Computed values

At the r2SCAN on r2SCAN+rVV10 geometries level, a C atom (in C3H8Si; bonded to 2 H and Si) of the adsorbed product of the step O-SiMe3* + H → O-SiMe2(CH2)* + H2 (earlier: SiMe3(NMe2) binds at O-H and loses NMe2 as HNMe2) on α-cristobalite SiO2(101) with 4.9 single silanols per nm² (coverage 0.61 per nm²) (remark: the product may have lower forms) shows a net Bader charge of the carbon atom in the ground state of -0.84 e and a ground-state local spin moment of C of 0.44 μ_B.